Bi2Sc2La2P (space group I4/mmm); DFT (r2SCAN); electronic DOS in a window of about ±0.2 eV centered on the Fermi energy: 0.866 states/eV per atom
SnScBa (space group P4/nmm), (100)-oriented surface, 12.4 Å thick; DFT-PBEsol; electronic DOS in a window of about ±0.2 eV centered on the Fermi energy: 1.374 states/eV per atom
TiZrGe (space group I4/mmm), (001)-oriented surface, 7.4 Å thick; DFT (r2SCAN); electronic DOS in a window of about ±0.2 eV centered on the Fermi energy: 1.130 states/eV per atom
TiHfSi4 (space group Pmma), (110)-oriented surface, 7.6 Å thick; N12; electronic DOS in a window of about ±0.2 eV centered on the Fermi energy: 0.416 states/eV per atom
FeTiP (space group P-62m), (10-10)-oriented surface, 20.4 Å thick; DFT (r2SCAN) (remark: doubtful); electronic DOS in a window of about ±0.2 eV centered on the Fermi energy: 0.545 states/eV per atom; electron spin polarization in an energy window around EF: -12.42 %; maximum spin magnetic moment on a single atom: 2.748 Bohr magnetons
NiMn3 (space group I4/mmm), (100)-oriented surface, 8.7 Å thick; DFT (r2SCAN) (remark: doubtful); electronic DOS in a window of about ±0.2 eV centered on the Fermi energy: 1.014 states/eV per atom; electron spin polarization in an energy window around EF: -25.41 %; maximum spin magnetic moment on a single atom: 3.682 Bohr magnetons
Bi5InMg6 (space group P-1), (010)-oriented surface, 6.5 Å thick; DFT-PBEsol; electronic DOS in a window of about ±0.2 eV centered on the Fermi energy: 0.347 states/eV per atom
NiAsS (space group Pca21), (100) surface, 5.6 Å film; DFT-PBEsol; electronic DOS in a window of about ±0.2 eV centered on the Fermi energy: 0.533 states/eV per atom
BaSbAs (space group P2_1/m), (010)-oriented surface, 4.3 Å thick; hybrid DFT (HSE06); electronic DOS in a window of about ±0.2 eV centered on the Fermi energy: 0.895 states/eV per atom
Hf4GeSi (space group P4/mcc), (101) surface, 8.1 Å film; DFT (r2SCAN); electronic DOS in a window of about ±0.2 eV centered on the Fermi energy: 0.622 states/eV per atom
CoPtGe (space group P3m1), (11-20)-oriented surface, 6.1 Å thick; hybrid DFT (HSE06); electronic DOS in a window of about ±0.2 eV centered on the Fermi energy: 0.350 states/eV per atom; electron spin polarization in an energy window around EF: -13.26 %; maximum spin magnetic moment on a single atom: 2.153 Bohr magnetons
AlCoTi (space group Cmcm), (001)-oriented surface, 4.0 Å thick; optB86b-vdW; electronic DOS in a window of about ±0.2 eV centered on the Fermi energy: 1.265 states/eV per atom
RuMgO4, (001) slab, film thickness ca. 8 Å, Miller indices {101} in the underlying tetragonal lattice, Se substitution at the outermost O positions; DFT (LDA); electronic DOS in a window of about ±0.2 eV centered on the Fermi energy: 0.689 states/eV per atom; electron spin polarization in an energy window around EF: 18.53 %; maximum spin magnetic moment on a single atom: 0.816 Bohr magnetons
CuPd2Hf (space group P4/mmm), (110)-oriented surface, 9.4 Å thick; DFT (r2SCAN) (remark: doubtful); electronic DOS in a window of about ±0.2 eV centered on the Fermi energy: 0.372 states/eV per atom
Hf3N (space group P6_322); hybrid DFT (HSE06); electronic DOS in a window of about ±0.2 eV centered on the Fermi energy: 0.180 states/eV per atom
CaBa5 (space group P4/mmm), (110)-oriented surface, 10.3 Å thick; vdW-DF2; electronic DOS in a window of about ±0.2 eV centered on the Fermi energy: 1.578 states/eV per atom
Pd3Rh2 (space group R-3m), (0001)-oriented surface, 11.1 Å thick; DFT (r2SCAN); electronic DOS in a window of about ±0.2 eV centered on the Fermi energy: 2.286 states/eV per atom
Cu2Au3Pd3 (space group Immm), (100)-oriented surface, 3.9 Å thick; hybrid DFT (HSE06); electronic DOS in a window of about ±0.2 eV centered on the Fermi energy: 0.275 states/eV per atom
Mo2W3Ge2Si8 (space group C2/m), (001)-oriented surface, 11.4 Å thick; DFT-PBEsol; electronic DOS in a window of about ±0.2 eV centered on the Fermi energy: 0.505 states/eV per atom
AlCu2Ca, (11-20) slab, ca. 10 Å thick; HSEsol; electronic DOS in a window of about ±0.2 eV centered on the Fermi energy: 0.422 states/eV per atom
Co2IrHf2, (100) slab, thickness: approx. 10 Å, indexing: ordered cell; DFT (r2SCAN); electronic DOS in a window of about ±0.2 eV centered on the Fermi energy: 0.792 states/eV per atom; electron spin polarization in an energy window around EF: -10.71 %; maximum spin magnetic moment on a single atom: 1.916 Bohr magnetons
Al4CuRu4Nb (space group Amm2), (010)-oriented surface, 6.3 Å thick; hybrid DFT (HSE06); electronic DOS in a window of about ±0.2 eV centered on the Fermi energy: 0.335 states/eV per atom
GaFeMn2 (space group Fm-3m), (110)-oriented surface, 8.2 Å thick; DFT-PBEsol; electronic DOS in a window of about ±0.2 eV centered on the Fermi energy: 1.206 states/eV per atom; electron spin polarization in an energy window around EF: 18.61 %; maximum spin magnetic moment on a single atom: 3.174 Bohr magnetons
Sc3Cu2 (space group P4/mmm), (101) surface, 12.6 Å film; r2SCAN+D3(BJ)-ATM; electronic DOS in a window of about ±0.2 eV centered on the Fermi energy: 0.967 states/eV per atom